| compound | system | theory | remark | ¹⁷O QCC (C_Q) [MHz] |
|---|---|---|---|---|
| low-density amorphous InGaZnO$_{4}$ (4.75 g/cm³) | O atom (bonded to 2 In, 1 Ga and 1 Zn at 2.00 to 2.17 Å), pristine, quenched model 5 | r2SCAN with semicore states | such values missed their lab check; a learned potential made the glass | 1.90 |